Task: estimate the r2SCAN result for an O atom (bonded to 3 In and 1 Zn; 3.42 Å from the defect) at an O vacancy holding two H (charge +2; as one H on metal and a hydroxyl; the missing O was bonded to 2 Ga and 1 Zn; nearest metals Ga at 1.8 Å, Zn at 2.0 Å, Ga at 2.7 Å, Zn at 3.1 Å and Zn at 3.6 Å) in amorphous InGaZnO4 of low density (5.24 g/cm³) (remark: not checked against measurements; a learned potential made the glass; without the cell's charged background, about 0.2 eV higher per unit of positive charge; with the core hole its sign may differ).
Answer: initial-state O 1s binding-energy shift (relative to its element's mean in the defect-free film) -0.19 eV and initial-state O 1s binding-energy shift (relative to the same atom without the defect) 0.30 eV